ThOs4Sb12 (Im-3) by r²SCAN+rVV10 -> bulk elastic modulus 118 GPa
triclinic (As4SeS2)(As4S3)2 (P-1) by r²SCAN+D4 -> bulk elastic modulus 10 GPa
orthorhombic Ti5Tc4Co2 (Cmcm) by r2SCAN -> bulk elastic modulus 201 GPa
cubic Y8Rh3Pt21 (Fm-3m) by r2SCAN -> bulk elastic modulus 182 GPa
monoclinic Y7Cu16MoO32 (C2) by r²SCAN+U -> bulk elastic modulus 181 GPa
NaCdInBr4 (Pnma) by r2SCAN -> bulk elastic modulus 19 GPa
cubic Hf6Sn2C (Fm-3m) by PBEsol -> bulk elastic modulus 138 GPa
Mo3O8 (P21/m) by r²SCAN+U -> bulk elastic modulus 106 GPa